First-principles data

1. Cu2MgSnS4 [I-42m], interstitial H, in the growth that favours it most: r²SCAN with HSE06 band edges energy of formation for net charge +1 with the electron chemical potential at the VBM 0.77 eV, energy of formation for net charge 0 with the electron chemical potential at the VBM 2.21 eV, energy of formation for net charge -1 with the electron chemical potential at the VBM 3.05 eV